{"formula": "TiMnIrSn", "sg": "F-43m", "xc": "PBEsol+DMFT", "calculated band gap Eg [eV]": 0.0}
{"formula": "Ni2PTe2", "sg": "P63/mmc", "case": "ultrathin sheet, 1 layer thick", "xc": "LDA", "calculated band gap Eg [eV]": 0.0}
{"formula": "BaZnGe(11-20) surface", "sg": "P63/mmc", "case": "8.8 Å thick film", "xc": "PBEsol", "calculated band gap Eg [eV]": 0.0}
{"formula": "gallium antimonate (GaSbO4)", "sg": "C2/m", "xc": "DD-PBE0", "calculated band gap Eg [eV]": 4.0}
{"formula": "YIn2GaAl3N7", "sg": "Cm", "xc": "HSE12s", "calculated band gap Eg [eV]": 2.6}
{"formula": "ordered Ta0.2Nb0.8Mo", "sg": "P4/mmm", "xc": "HISS", "calculated band gap Eg [eV]": 0.0}
{"formula": "Mg2YAu2(100) surface", "sg": "I4/mmm", "case": "4.0 Å thick film", "xc": "HSE06", "calculated band gap Eg [eV]": 0.0}
{"formula": "YAgSe2(100) surface", "sg": "P-421m", "case": "6.6 Å thick film", "xc": "TASK", "calculated band gap Eg [eV]": 3.4}
{"formula": "Y3CoTe(010) surface", "sg": "P21/m", "case": "3.9 Å thick film", "xc": "HSE06", "calculated band gap Eg [eV]": 0.0}
{"formula": "HfNbZr2Ti4As4", "sg": "Amm2", "xc": "OFR2", "calculated band gap Eg [eV]": 0.0}
{"formula": "CrB-type LaGa", "sg": "Cmcm", "case": "(100) surface, 6.7 Å film", "xc": "MS-PBEl", "calculated band gap Eg [eV]": 0.0}
{"formula": "Co3Pt2Ni4(100) surface", "sg": "C2/m", "case": "11.4 Å thick film", "xc": "r2SCAN", "calculated band gap Eg [eV]": 0.0}